PBEsol run on chlorine at the [1-10] tilt Σ11 (113) symmetric coincidence-site-lattice grain boundary in FCC Ag, areal solute density 1/0.70 nm⁻² (remark: the same calculation in r2SCAN missed its lab check) finished: solute segregation energy to the lowest-energy site from a substitutional site in bulk Ag (negative if bound) = -0.24 eV